Simulation summary

LaSi2 on ZnS(001) was studied in DFT (r2SCAN), where its interface energy equals -0.74 J/m².